Computed values

* Sr4Ir2NiPtGa8 (Cm): PBEsol density of states within about 0.4 eV of the Fermi energy 0.488 states/eV per atom, ΔE_mix vs. Amm2 Sr2IrPtGa4 and Amm2 Sr2IrNiGa4 0.792 meV atom⁻¹
* hexagonal Ta3HfC2 (P63/mmc, no. 194), neutral C vacancy defect, supercell of 48 atoms: PBEsol density of states within about 0.4 eV of the Fermi energy 0.617 states/eV per atom
* monoclinic BiCoNb3 (P21/m, no. 11): mBEEF density of states within about 0.4 eV of the Fermi energy 0.716 states/eV per atom
* trigonal Sn6CuAu3Ni2 (P-3m1, no. 164): r²SCAN+rVV10+SOC density of states within about 0.4 eV of the Fermi energy 0.381 states/eV per atom